Simulation summary

compound; space group; theory; atomic volume [Å^3/atom]
HfIn2Ga; I-4m2; HISS; 20.3